Calculated properties

francium bismuth fluoride (Fr<sub>2</sub>BiF<sub>6</sub>) in P-3m1 by r2SCAN -> theoretical band gap 0.00 eV